| Compound | Symmetry | System | Method | Remark | Result |
|---|---|---|---|---|---|
| a-Al<sub>2</sub>O<sub>3</sub> with a surface OH coverage of 7.2 per nm² | - | reaction Ru(tmm)(CO)3 → Ru(tmm)(CO)2* + CO (Ru(tmm)(CO)3 = tricarbonyl(trimethylenemethane)ruthenium) at a full inhibitor layer of (dimethylamino)trimethylsilane (bound by SiMe3(NMe2) + H* → SiC3H9* + C2H7N; 2.7 per nm²), A = 1.11 nm², P = 10 Pa | transition-state theory on HSE06-D3(BJ)//r²SCAN+rVV10 | not checked against measurements; a higher saddle may lie on the way; from a constrained structure, not a true saddle; one patch of a glass that a learned potential made; the slab has a lower form; with estimated vibrations | log10 of the net rate per site in s⁻¹ at 150 °C, for this reaction in the absence of competing ones -32.2; log10 of the net rate per site in s⁻¹ at 250 °C, for this reaction in the absence of competing ones -26.1; log10 of the net rate per site in s⁻¹ at 350 °C, for this reaction in the absence of competing ones -22.0 |
| vacant O site near the boundary between non-crystalline Al<sub>2</sub>O<sub>3</sub> and non-crystalline SiO<sub>2</sub> | - | 2-coordinated site (all Al) in amorphous Al<sub>2</sub>O<sub>3</sub>, 5.4 Å away from interface 2 | HISS | one site in one model; shallow levels aren't counted; a nearby site is lower; a lower state of another sort isn't counted; includes a wider rearrangement of the stack; a lower structure may be missing | thermodynamically stable charge state with E<sub>F</sub> at the valence band maximum of amorphous Al<sub>2</sub>O<sub>3</sub> 2 e; thermodynamically stable charge state for E<sub>F</sub> at the a-Al<sub>2</sub>O<sub>3</sub> CBM 0.00 e |
| 180° wall between polar domains on the (10-10) plane of wurtzite BN | - | IDB*, zigzag orientation, biaxial strain ε = +4% in the plane normal to [0001] | r²SCAN+rVV10 | not checked against measurements | domain-wall energy 697.3 mJ/m²; areal energy barrier for rigid domain-wall motion by one step 1561.4 mJ/m²; zero-barrier field for rigid domain-wall motion at 0 K 66 MV/cm; change in polarization across the domain wall 403.4 μC/cm2 |
| cubic BAs | F-43m | Se on As's site, charge +1, no free-carrier scattering, 1e20 defects/cm³ | HSE06 (partly with r²SCAN force constants) + T-matrix and Boltzmann transport | the same calculation in r2SCAN missed its lab check on dopants that give free carriers | relative reduction in κ<sub>ph</sub> (300 K) 48 %; defect contribution to the thermal resistivity at 300 K 0.57 m K/kW |
| N on Si's site near the interface of Al2O3 on Si(001) | - | depth 3.5 Å in the Si, upper (001) face against Al<sub>2</sub>O<sub>3</sub>, interface 1 | r²SCAN | one site in one model; the same calculation in HSE06 missed its lab check | Fermi energy relative to the Si VBM at which charge states 0 and -1 are equally stable 0.62 eV |
| amorphous indium gallium oxide with an atomic In:Ga ratio of 1:1 | - | O atom (bonded to 2 In and 1 Ga; 1.97 Å from the defect) at interstitial H (charge -1; as a hydroxyl; nearest metals In at 2.7 Å, In at 2.7 Å, Ga at 2.9 Å, In at 3.0 Å and In at 3.0 Å) | r²SCAN | not checked against measurements; a learned potential made the glass; metals trap two of the electrons, and in HSE06 such forms are almost never as stable as charge +1; without the cell's charged background, about 0.2 eV higher per unit of positive charge; with the core hole its sign may differ | O 1s BE shift (initial state only) vs. mean O BE of the defect-free film -0.20 eV; O 1s BE shift (initial state only, same atom, defective minus pristine) 0.24 eV |
| tetragonal hafnium silicate | I4<sub>1</sub>/amd, tetragonal | H<sub>i</sub>–V<sub>O</sub> complex, charge -2, spin 1/2, about C1 symmetry, nucleus: Si with 4 O at 1.58 to 1.64 Å, 3.23 Å from the atom with the most spin | PBEsol on HSE06 geometries | the isotropic part lacks core polarization | ²⁹Si a<sub>iso</sub> -14.1 MHz; axial spin-dipolar term b of the ²⁹Si A-tensor (A∥ = a<sub>iso</sub> + 2b) -1.04 MHz |
| CCHCCHCHO adsorbed on the Ru (0001) facet | - | - | RPBE//rev-vdW-DF2 | the same calculation in rev-vdW-DF2 missed its lab check | reaction energy to form it from the gases CH<sub>4</sub>, H<sub>2</sub>O and H<sub>2</sub> 6.73 eV |
| germanium solute at the Σ9 (114)[1-10] coincidence-site-lattice symmetric tilt boundary in bcc molybdenum | - | solute on the roomiest Mo site, 0.84 nm² of boundary per solute atom | r²SCAN | this method missed its lab check | ΔE<sub>seg</sub> (bulk Mo substitutional reference, negative = exothermic segregation) -0.11 eV |
| gas-phase reaction Al(N(CH3)2)(C2H5)2 → Al(N(CH3)2)(C2H5)(CH2) + CH3 | - | - | CCSD(T)//PBE0-D3(BJ) | not checked against measurements | reaction enthalpy Δ<sub>r</sub>H at T = 298 K 336.6 kJ mol⁻¹ |
| 4H-silicon carbide | - | N<sub>i</sub>–As<sub>Si</sub> complex, 4H polytype, charge +1, spin 1/2, on the quasi-cubic site of Si, about C1 symmetry, nucleus: Si with 4 C at 1.80 to 1.88 Å, 1.8 Å from the atom with the most spin | HSE | - | spin density integrated over the atom's Voronoi cell 0.006 electrons; PAW-sphere s spin population of the atom -0.004 electrons; p-projected spin magnetization within the atom's PAW sphere -0.011 electrons; d contribution to the site's PAW-sphere spin magnetisation 0.012 electrons |
| cubic purple plague | Fm-3m, cubic | Au<sub>i</sub> center, most favourable hollow-site position identified, excluding dumbbell configurations | RPBE + dilute-defect thermodynamics with r²SCAN vibrations | not checked against measurements | log₁₀ of the thermal-equilibrium defect concentration per lattice site at 400 °C at exact stoichiometry -10.3; log₁₀ of the thermal-equilibrium defect concentration per lattice site at 400 °C for an 0.2 at.% Al excess -13.9; log₁₀ of the thermal-equilibrium defect concentration per lattice site at 400 °C for an 0.2 at.% Au excess -6.5 |
| aqueous GeH(GeH<sub>3</sub>)<sub>2</sub>-SiH<sub>3</sub> + F⁻ reaction (Ge–Si cleavage, SiGe cluster model) | - | explicit solvation by 3 extra waters, 1 molar etchant, direct channel, not via an adduct | PBE0-D3(BJ)/SMD//B3LYP-D4 | this method missed its lab check | free energy of the pre-reaction complex with respect to the isolated reactants at 25 °C 30.8 kJ mol⁻¹; Gibbs energy of the first intermediate relative to the separated reactants (with the bond broken and a new group on the center, 25 °C) 170.8 kJ/mol; free energy of intermediate 2, with the bond cleaved and a new group on the centre, relative to the isolated reactants at 25 °C 177.3 kJ mol⁻¹; Gibbs free energy of TS3 (H transfer) relative to the separated reactants at 25 °C 179.5 kJ mol⁻¹; ΔG(separated reactants → product complex) at 25 °C 82.3 kJ mol⁻¹ |
| product complex of the gas-phase ligand exchange Ir(acac)(cod) + BH3 → IrH(cod) + BH2OC(CH3)(CHC(CH3)(O)) | - | singlet; acac: acetylacetonate, cod: 1,5-cyclooctadiene | ωB97M-V//ωB97X-D3(BJ) | not checked against measurements | ΔH(298 K) relative to separated reactants -147.1 kJ mol⁻¹ |
| 8 Cl atoms per nm² between two CsCl-type RhAl(110) crystals | - | sequence from the lowest layer up, close-packed atomic rows parallel to each other | r²SCAN | this method missed its lab check; an idealized interface | work of separation W<sub>sep</sub> at the weakest plane 0.24 J m-2 |
| monoclinic ZrO2 | P21/c | Fe on Zr's site, charge 0, spin 2, about C1 symmetry, nucleus: O with 1 Fe at 1.88 Å and 2 Zr at 2.10 Å, 1.88 Å from the atom with the most spin | HSE | the ground state is unsure | isotropic part of the ¹⁷O hyperfine tensor -4.37 MHz; ¹⁷O dipolar hyperfine coupling T (A∥ = a<sub>iso</sub> + 2T) 4.32 MHz; ¹⁷O C<sub>Q</sub> -6.10 MHz; η 0.22; spin density integrated over the atom's Voronoi cell -0.043 electrons; PAW-sphere s spin population of the atom 0.001 electrons |
| hydrogenated amorphous silicon nitride (a-SiN:H, 20 at.% H, Si<sub>44</sub>N<sub>62</sub>H<sub>26</sub> supercell) | - | reaction Si-H + NH3 → Si-NH2 + H2 of one molecule with one Si-H bond, at one 1.49 Å bond picked for a low product, with the attacked Si bonded to 1 H and 3 N, and the leaving H to 1 Si, at the transition state | r²SCAN+rVV10 | the glass is a bond-switching model | Bader charge on Si at the site of attack 3.05 e; Bader charge on the leaving H atom -0.48 e; q<sub>Bader</sub>(N of the molecule) -1.49 e; QTAIM charge of the transferred H atom 0.35 e |
| zinc blende GaN co-doped with 16.7% Ca and 16.7% Ti on the cation sites | - | stress-free, Ga<sub>32</sub>Ca<sub>8</sub>Ti<sub>8</sub>N<sub>48</sub> SQS supercell, one configuration | GGA-PBEsol | not checked against measurements | a lattice parameter 4.627 Å |
| amorphous In-Zn oxide (In:Zn = 1:2) | - | O atom (bonded to 1 In and 3 Zn at 1.93 to 2.14 Å), defect-free, quenched sample 1 | HSE06 on r²SCAN geometries | such values missed their lab check; a learned potential made the glass | ¹⁷O quadrupolar coupling constant C_Q -4.52 MHz |
| wurtzite-structure AlN with 50% of its cation sites occupied by Ga | - | stress-free, Al<sub>24</sub>Ga<sub>24</sub>N<sub>48</sub> SQS supercell, one configuration | r²SCAN+rVV10 | - | density 4.777 g/cc; effective polar phonon frequency perpendicular to the c axis 615 1/cm; effective IR-active phonon frequency for E ∥ c 580 1/cm |
| the reaction SiClCH3* → SiCH3* + Cl* on Si-terminated ZrSi2(021) (axes c < a < b) | - | - | harmonic transition-state theory on optB88-vdW//rev-vdW-DF2 | the same calculation in rev-vdW-DF2 missed its lab check on barriers | log10(k<sub>f</sub>/s⁻¹) at 200 °C 9.1; log10(k<sub>f</sub>/s⁻¹) at 300 °C 9.8; log10(k<sub>f</sub>/s⁻¹) at 400 °C 10.2; 300 °C reverse rate constant per site at unit coverages, log10(k/s⁻¹) 4.0 |
| WC | P-6m2 | free-standing 0.61 nm diameter [0001] nanowire, 8 atoms per repeat, as W4C4, 300 K, current along the wire | RPBE on rescaled r²SCAN geometries | not checked against measurements; partly reconstructed from the ideal cut; functionals differ widely on its moments | ballistic conductance G<sub>b</sub> 4.32 G₀; area-specific ballistic conductance G<sub>bal</sub>/A 1.12 ×10¹⁵ S/m²; specific ballistic conductance (G/A) divided by its bulk value 4.91; electrical conductivity normalized to the bulk value for the same constant relaxation time 7.91; ratio of majority-spin to total ballistic conductance 57 % |
| one V atom on free-standing graphene with a trivacancy | - | - | rev-vdW-DF2 on r²SCAN+rVV10 geometries | the same calculation in r2SCAN+rVV10 missed its lab check | E<sub>bind</sub> at the most favourable binding site, free-atom reference, positive when bound 7.71 eV; energy relative to an adatom on the pristine sheet at its deepest site -6.44 eV |
| GaN (0001) growth surface, 2×2, with N adatoms and H surface coverage | - | neutral Zn atom on Ga's site, cell cross-section 1.05 nm² parallel to the surface | HSE06-D3(BJ)//r²SCAN+rVV10 | r2SCAN+rVV10 missed its lab check; the polar slab has an unscreened field | segregation energy from the fifth atomic layer to the top atomic layer (a covered site) (negative if favourable) -0.17 eV; ΔE<sub>seg</sub> from the 5th to the 3rd atomic layer (negative favours segregation) -0.44 eV |
| a-Si<sub>2</sub>N<sub>2</sub>O | - | reaction Si-O + HF → Si-F + H-O of one molecule with one Si-O bond, attack at the Si of one SiO1N3 unit, 1.64 Å bond taken as typical, leaving O shared by 2 Si with a bridging angle of 114° | PBE0-D3(BJ) on r²SCAN+rVV10 geometries | a learned potential made the glass; the attacked bond doesn't fully break | calculated HOMO–LUMO gap of the transition-state cell at Γ 4.98 eV; calculated cell bandgap at the Γ point after the reaction 5.03 eV |
| the reaction NH3* + O* → NH2* + OH* on Rh(211) | - | - | RPBE//rev-vdW-DF2 | not checked against measurements | reaction energy relative to isolated adsorbed species, without coadsorbate interactions -0.38 eV |
| a-InGaZnO<sub>4</sub> model prepared by cooling at 270 K/ps | - | O atom (bonded to 2 In, 1 Ga and 1 Zn; 2.79 Å from the defect) at an O vacancy holding two H (charge +2; as one H on metal and a hydroxyl; the missing O was bonded to 2 In and 2 Zn; nearest metals Zn at 1.7 Å, Zn at 1.9 Å, In at 2.9 Å, In at 3.4 Å and Ga at 3.5 Å) | HSE06 on r²SCAN geometries | such values missed their lab check; a learned potential made the glass; includes a lasting rearrangement of the glass | ¹⁷O quadrupolar coupling constant C_Q 2.03 MHz |
| HfZrO4 | Pc | Ti on Hf's site, polar orthorhombic phase, Hf and Zr in alternate (001) planes, charge +2, spin 1, about C1 symmetry, nucleus: Ti with 7 O at 1.90 to 2.21 Å, part of the defect, 2.21 Å from the atom with the most spin | HSE | transition-metal guests' couplings missed their lab check; a lower, rearranged state exists; much of the isotropic part may be the PAW potential's error; the orbital term is left out, and may be large | isotropic part of the ⁴⁷Ti hyperfine tensor 3.49 MHz |
| WC-type molybdenum phosphide | - | - | TASK | not checked against measurements | a-axis ρ₀λ figure of merit in the constant-mean-free-path approximation 13.0 ×10⁻¹⁶ Ω m²; resistivity–mean free path product for transport along c, constant-λ approximation 9.17 ×10⁻¹⁶ Ω m²; direction-averaged ρ₀λ product (constant mean free path approximation) 11.4 ×10⁻¹⁶ Ω m² |
| reaction NI(g) → N(g) + I(g) | - | - | CCSD(T)//ωB97X-D3(BJ) | not checked against measurements | bond cleavage energy at 0 K 1.53 eV |
| amorphous gallium zinc oxide with an atomic Ga:Zn ratio of 2:1 | - | Ga atom (neighbours O at 1.78, 1.83, 1.88 and 1.90 Å; nearest metal Ga at 2.97 Å; 4.34 Å from the defect) at an O vacancy (charge +1; the missing O was bonded to 3 Ga; nearest metals Ga at 1.8 Å, Ga at 1.8 Å, Ga at 2.6 Å, Ga at 3.5 Å and Ga at 3.5 Å) | r²SCAN | not checked against measurements; a learned potential made the glass; this method's Ga and In couplings were 30 to 70% too small in two measured radicals; the isotropic part lacks core polarization; this form is never the stable one in HSE06 | ⁶⁹Ga Fermi-contact hyperfine constant 56.8 MHz; ⁶⁹Ga hyperfine tensor principal component with the smallest absolute value 54.1 MHz; intermediate-magnitude principal component of the gallium-69 hyperfine interaction 54.4 MHz; largest-magnitude principal value of the ⁶⁹Ga hyperfine tensor 61.9 MHz |
| gas-phase dissociative ionization e⁻ + TiF4(PMe3) → TiF3(PMe3)⁺ + F + 2 e⁻ | - | - | PBE0-D3(BJ)//ωB97X-D3(BJ) | not checked against measurements | 0 K thermochemical threshold energy 11.68 eV |